Calculated properties

HSE06 ΔSCF on r2SCAN+rVV10 geometries predicts that a surface Mg atom (bonded to 5 O, and to O of the adsorbate; 0.2 Å above the adsorbate-free surface's top heavy atom; one of 2 alike) beside intact adsorbed HCOOH on bare MgO(100) (coverage 0.71 per nm²) (remark: at best metastable, as a reacted form is lower) has a binding energy offset of the magnesium 2p3/2 photoemission peak from the substrate's own peak of 0.52 eV.